Simulation summary

[r2SCAN] LiSrMgGaSe4 (I-4): shear modulus = 20 GPa, Young's modulus = 51 GPa
[r2SCAN] Ir₂MgO₆ (P4₂/mnm): shear modulus = 99 GPa, Young's modulus = 259 GPa
[r2SCAN] Sc17Ti4Ta4C21 (P-1): shear modulus = 120 GPa, Young's modulus = 287 GPa
[r2SCAN+rVV10] Na₇C₁₈(BH₄)₃ (P3m1): shear modulus = 54 GPa, Young's modulus = 132 GPa
[r2SCAN] Ba₃Li₂B₁₂Se₃ (P-4m2): shear modulus = 55 GPa, Young's modulus = 128 GPa
[r2SCAN+rVV10] Si4O5(BO3)2 (P1): shear modulus = 21 GPa, Young's modulus = 52 GPa
[r2SCAN] Pb₂Hf₃C₂ (P-6m2): shear modulus = 51 GPa, Young's modulus = 132 GPa
[r2SCAN] Gd3InS6 (Pnnm): shear modulus = 40 GPa, Young's modulus = 104 GPa